{"formula": "La2Rh3ZnGe4", "sg": "P-4m2", "case": "neutral Zn-on-Rh antisite (4-fold site), 30-atom cell", "xc": "HSE06", "density of states within about 0.4 eV of the Fermi energy [states/eV per atom]": 0.403}
{"formula": "Ba2CdReO6", "sg": "Fm-3m", "case": "K substituting for Ba (K_Ba), substituted fraction x = 1/8", "xc": "r2SCAN", "density of states within about 0.4 eV of the Fermi energy [states/eV per atom]": 0.363, "spin polarization P close to the Fermi level [%]": 76.08, "net magnetic moment of the simulation cell (spin only) [Bohr magnetons]": 3, "largest atomic spin magnetic moment [Bohr magnetons]": 0.410}
{"formula": "Hf3TaN4", "sg": "Pmm2", "case": "neutral Ta vacancy, 32-atom cell", "xc": "HSE06", "density of states within about 0.4 eV of the Fermi energy [states/eV per atom]": 0.220}
{"formula": "Pt2Te3", "sg": "R-3c", "case": "neutral Pt vacancy, 30-atom cell", "xc": "HSE06", "density of states within about 0.4 eV of the Fermi energy [states/eV per atom]": 0.379}
{"formula": "Cr3N", "sg": "P312", "case": "neutral He interstitial, 24-atom cell", "xc": "MS1", "density of states within about 0.4 eV of the Fermi energy [states/eV per atom]": 0.753}
{"formula": "Pd2Sn4Sb", "sg": "R-3m", "xc": "HISS", "density of states within about 0.4 eV of the Fermi energy [states/eV per atom]": 0.371}
{"formula": "MnAu2", "sg": "Pnma", "case": "Mo substituting for Mn (Mo_Mn), substituted fraction x = 1/8", "xc": "AM05", "density of states within about 0.4 eV of the Fermi energy [states/eV per atom]": 0.557, "spin polarization P close to the Fermi level [%]": 5.46, "net magnetic moment of the simulation cell (spin only) [Bohr magnetons]": 1.919, "largest atomic spin magnetic moment [Bohr magnetons]": 3.854}
{"formula": "TiAg2Al9", "sg": "P4/mmm", "xc": "LDA", "density of states within about 0.4 eV of the Fermi energy [states/eV per atom]": 0.416}
{"formula": "MnCoGe", "sg": "P63/mmc", "case": "Bi substituting for Co (Bi_Co), substituted fraction x = 1/12", "xc": "PBEsol", "density of states within about 0.4 eV of the Fermi energy [states/eV per atom]": 0.660, "spin polarization P close to the Fermi level [%]": 0.60, "largest atomic spin magnetic moment [Bohr magnetons]": 2.844}
{"formula": "TiW7", "sg": "P4/mmm", "case": "V substituting for Ti, 1 in 4", "xc": "r2SCAN", "density of states within about 0.4 eV of the Fermi energy [states/eV per atom]": 0.396}
{"formula": "Y3RhPd2In2Sn", "sg": "Cm", "xc": "HSE06", "density of states within about 0.4 eV of the Fermi energy [states/eV per atom]": 0.518}
{"formula": "ordered LaGa0.5Al3.5", "sg": "P4mm", "case": "neutral Al vacancy (V_Al) (site 3 of 5), 30 atoms per supercell", "xc": "LDA", "remark": "doubtful: the average over energy may be far from the value at the Fermi level itself, and can even change the other way", "density of states within about 0.4 eV of the Fermi energy [states/eV per atom]": 0.434}
{"formula": "4H-BaCrO3", "sg": "P63/mmc", "case": "neutral O vacancy (V_O) (site 2 of 2), 40 atoms per supercell", "xc": "PBEsol", "remark": "not the ground state", "density of states within about 0.4 eV of the Fermi energy [states/eV per atom]": 0.441, "spin polarization P close to the Fermi level [%]": 90.66, "net magnetic moment of the simulation cell (spin only) [Bohr magnetons]": 17.96, "largest atomic spin magnetic moment [Bohr magnetons]": 1.927}
{"formula": "InGaAsSb", "sg": "P4mm", "case": "Se substituting for As (Se_As), substituted fraction x = 1/8", "xc": "HSE06", "density of states within about 0.4 eV of the Fermi energy [states/eV per atom]": 0.304}
{"formula": "Pt4S4Se3Te", "sg": "Pm", "case": "neutral Pt vacancy (site 3 of 4), 24-atom cell", "xc": "r2SCAN+D3(BJ)-ATM", "density of states within about 0.4 eV of the Fermi energy [states/eV per atom]": 0.211}
{"formula": "Ta2CrMn3", "sg": "R-3m", "case": "Zn substituting for Mn (Zn_Mn), 16.7% Zn doping", "xc": "optPBE-vdW", "density of states within about 0.4 eV of the Fermi energy [states/eV per atom]": 1.097, "spin polarization P close to the Fermi level [%]": 7.62, "net magnetic moment of the simulation cell (spin only) [Bohr magnetons]": 3.017, "largest atomic spin magnetic moment [Bohr magnetons]": 1.328}
{"formula": "CaIrO3", "sg": "Cmcm", "case": "Se substituting for O (4-fold site), 1 in 18", "xc": "r2SCAN", "density of states within about 0.4 eV of the Fermi energy [states/eV per atom]": 0.511}
{"formula": "Sr7Bi3O2", "sg": "I4/mmm", "xc": "PBEsol", "remark": "doubtful", "density of states within about 0.4 eV of the Fermi energy [states/eV per atom]": 0.445}
{"formula": "Cd3SnS2Te2", "sg": "Pmm2", "xc": "OFR2", "density of states within about 0.4 eV of the Fermi energy [states/eV per atom]": 0.159}
{"formula": "Ti6C5F", "sg": "C2/m", "case": "neutral Ti vacancy (site 1 of 2), 36-atom cell", "xc": "PBEsol", "density of states within about 0.4 eV of the Fermi energy [states/eV per atom]": 0.267}
{"formula": "NaCl-type indium arsenide", "case": "Si substituting for In (Si_In), 12.5% Si doping", "xc": "PBEsol", "remark": "doubtful: the k-mesh, or the interpolation on it, may be too coarse", "density of states within about 0.4 eV of the Fermi energy [states/eV per atom]": 0.452}
{"formula": "CaRhSb2", "sg": "R3m", "case": "Bi substituting for Sb (Bi_Sb) (site 2 of 2), substituted fraction x = 1/16", "xc": "r2SCAN", "density of states within about 0.4 eV of the Fermi energy [states/eV per atom]": 0.381}
{"formula": "Sb4SeTe5", "sg": "Imm2", "case": "neutral Sb vacancy (site 2 of 4), 30-atom cell", "xc": "r2SCAN", "remark": "doubtful: the cells may differ in a second way, such as a distortion that only some of them made, so their differences needn't come from the stated change", "density of states within about 0.4 eV of the Fermi energy [states/eV per atom]": 0.470}
{"formula": "SrRuO3", "sg": "C2221", "case": "neutral Sr vacancy (10-fold site), 40-atom cell", "xc": "PBEsol", "density of states within about 0.4 eV of the Fermi energy [states/eV per atom]": 0.592}